Simulation summary

CaSi (calcium monosilicide), (001)-oriented slab, thickness ≈ 8 Å, Sr substituted for the outermost Ca by DFT (PBE) => vacuum work function 2.81 eV